1. HfSiC2 (Pmc21), -3.6% biaxial strain in the (001) plane: HSE06 volume 12.3 Å³ per atom
2. monoclinic Ti3ZrHf2N6 (C2/m, No. 12), uniaxial strain ε = +1.6% along [100]: LDA volume 10.3 Å³ per atom
3. KSePS (Cc): PBE0 highest zone-centre vibration of the computed cell 564.0 cm⁻¹
4. monoclinic BAl6Sb3As4 (C2/m, No. 12): r²SCAN mean distance from the B site to its 6 nearest neighbours 2.563 Å